{"compound": "monoclinic ZrAlBr7", "space_group": "Pc", "method": "r2SCAN+rVV10", "energy spacing of the two uppermost valence bands [eV]": 0.00}